Simulation summary

* bare a-HfO$_2$, reaction Ru(tmm)(CO)3 → Ru(tmm)(CO)2* + CO (Ru(tmm)(CO)3 = tricarbonyl(trimethylenemethane)ruthenium) at a full inhibitor layer of butanethiol (bound by BuSH → C4H9S* + H*; 0.8 per nm²), 1.19 nm² cell: ωB97M-V//r2SCAN+rVV10 (remark: not checked against measurements; from a constrained structure, not a true saddle; one patch of a glass that a learned potential made) saddle-point energy relative to the isolated reactants 0.94 eV, energy barrier with respect to the adsorbed state 2.12 eV, E$_{TS}$(inhibited) − E$_{TS}$(uninhibited), each at its best site 0.79 eV
* α-cristobalite SiO$_2$(101) surface with 4.9 OCH$_3$ groups per nm², reaction OMe* + HfCl4 → Cl* + HfCl3(OMe), 1.63 nm² cell: r2SCAN+rVV10 (remark: this method missed its lab check on barriers) energy barrier with respect to the adsorbed state 1.39 eV, saddle-point energy relative to the isolated reactants 0.32 eV
* bare ruthenium(0001), reaction C5H14NSi* → CH2* + C4H12NSi* at a full inhibitor layer of (dimethylamino)trimethylsilane (bound by SiMe3(NMe2) → SiC5H14N* + ½ H2; 1.9 per nm²), 1.57 nm² cell: rev-vdW-DF2//r2SCAN+rVV10 (remark: r2SCAN+rVV10 missed its lab check on layers' densities and losses; the products may lie far above their lowest places) reaction energy to the adsorbed products -0.20 eV
* clean TiN(100), (cyclopentadienyl)tris(dimethylamido)zirconium adsorbed on a full inhibitor layer of butanethiol (bound by BuSH → C4H9S* + ½ H2; 5.6 per nm²), 1.78 nm² cell: optB88-vdW//r2SCAN+rVV10 (remark: not checked against measurements; the reference layer relaxed to a lower form) molecular adsorption energy (negative if bound) -0.76 eV